First-principles data

With PBEsol, we obtain for ThRbCsGeS₄ [P2/m, monoclinic] an aggregate shear-wave velocity VS of 2.205 km s⁻¹ and a Debye temperature derived from elastic moduli of 239.9 K.
With PET-MAD-S 1.6 (machine-learned potential), we obtain for Sn₂Pb₂SeSTe₂ [Pm, monoclinic] an aggregate shear-wave velocity VS of 1.526 km s⁻¹ and a Debye temperature derived from elastic moduli of 160.4 K.
Calculations on Rb3AgI2 [Immm] with PBEsol yield an aggregate shear-wave velocity VS of 1.141 km s⁻¹ and a Debye temperature derived from elastic moduli of 104.5 K.
With PBEsol, we obtain for ordered In₀.₅Al₀.₅O [Pna2₁, orthorhombic] an aggregate shear-wave velocity VS of 2.546 km s⁻¹ and a Debye temperature derived from elastic moduli of 331.9 K.
With BLYP, we obtain for SnCdCu₂Se₂S₂ [Fmm2, orthorhombic] an aggregate shear-wave velocity VS of 2.070 km s⁻¹ and a Debye temperature derived from elastic moduli of 234.0 K.
Calculations on AgPd₃Ni [C2/c, monoclinic] with SevenNet-l3i5 (machine-learned potential) yield an aggregate shear-wave velocity VS of 2.105 km s⁻¹ and a Debye temperature derived from elastic moduli of 286.1 K.
Calculations on AlInLi₂S₂Se₂ [P1, triclinic] with HISS yield an aggregate shear-wave velocity VS of 2.420 km s⁻¹ and a Debye temperature derived from elastic moduli of 284.4 K.
Calculations on Al₂BaTe₄ [Cccm, orthorhombic] with PBEsol yield an aggregate shear-wave velocity VS of 1.744 km s⁻¹ and a Debye temperature derived from elastic moduli of 177.7 K.
With PET-MAD-S 1.6+D3(BJ) (machine-learned potential), we obtain for Bi₃Al₃Cd₂ZnTe₃ [Cm, monoclinic] an aggregate shear-wave velocity VS of 1.831 km s⁻¹ and a Debye temperature derived from elastic moduli of 191.7 K.
With PBEsol, we obtain for In4AlP5 [I-4] an aggregate shear-wave velocity VS of 2.812 km s⁻¹ and a Debye temperature derived from elastic moduli of 322.5 K.
Calculations on ZrCu₂RbKTe₄ [P2, monoclinic] with PBEsol yield an aggregate shear-wave velocity VS of 1.672 km s⁻¹ and a Debye temperature derived from elastic moduli of 178.3 K.
With PBEsol, we obtain for In₄GaBAs₆ [Cm, monoclinic] an aggregate shear-wave velocity VS of 2.262 km s⁻¹ and a Debye temperature derived from elastic moduli of 259.1 K.
With PET-OMAD-S (machine-learned potential), we obtain for SrBaLi₂P₂ [Imm2, orthorhombic] an aggregate shear-wave velocity VS of 2.919 km s⁻¹ and a Debye temperature derived from elastic moduli of 336.3 K.
Calculations on WPd2 [Immm] with HSE06 yield an aggregate shear-wave velocity VS of 2.831 km s⁻¹ and a Debye temperature derived from elastic moduli of 384.6 K.
In the lab, Au (Fm-3m) shows a transverse speed of sound of 1.176 km/s (298 K, quasi-isotropic). In the lab, Au (phase not stated) shows a Debye temperature of 173 K (120 K, calorimetric, fitted to entropy at T). With PBEsol, we obtain for hcp Au [P63/mmc] an aggregate shear-wave velocity VS of 1.254 km s⁻¹ and a Debye temperature derived from elastic moduli of 164.8 K.
Calculations on Al₄PAs₂Sb [R3m, rhombohedral] with PBEsol yield an aggregate shear-wave velocity VS of 3.220 km s⁻¹ and a Debye temperature derived from elastic moduli of 371.5 K.
Calculations on MoTaAs₂ [Imm2, orthorhombic] with LDA yield an aggregate shear-wave velocity VS of 3.132 km s⁻¹ and a Debye temperature derived from elastic moduli of 411.1 K.
Calculations on Sn₂PtBaSi [I4mm, tetragonal] with HSE06 yield an aggregate shear-wave velocity VS of 2.387 km s⁻¹ and a Debye temperature derived from elastic moduli of 272.8 K.
With PBEsol, we obtain for Mg₃CaH₄As₄ [P2, monoclinic] an aggregate shear-wave velocity VS of 2.118 km s⁻¹ and a Debye temperature derived from elastic moduli of 266.5 K.
With PBEsol, we obtain for TaPt2 [Immm] an aggregate shear-wave velocity VS of 2.454 km s⁻¹ and a Debye temperature derived from elastic moduli of 327.4 K.
Measurements on TiFe (CsCl type, Pm-3m) find a Debye temperature of 529 K (Mossbauer lattice temperature from 78-295 K slope, bare Fe atom mass assumed, 57Fe Mossbauer recoil-free fraction). Calculations on TiFe [R-3m, rhombohedral] with r2SCAN yield an aggregate shear-wave velocity VS of 4.107 km s⁻¹ and a Debye temperature derived from elastic moduli of 583.0 K.
Calculations on NbCuGe [I4/mmm, tetragonal] with PBEsol yield an aggregate shear-wave velocity VS of 3.166 km s⁻¹ and a Debye temperature derived from elastic moduli of 431.3 K.
Calculations on BaSrCa4P4 [C2/m] with PBEsol yield an aggregate shear-wave velocity VS of 2.821 km s⁻¹ and a Debye temperature derived from elastic moduli of 305.0 K.
Calculations on Cs6Au4BrCl [I4/mmm] with PET-MAD-S 1.6 (machine-learned potential) yield an aggregate shear-wave velocity VS of 1.149 km s⁻¹ and a Debye temperature derived from elastic moduli of 112.5 K.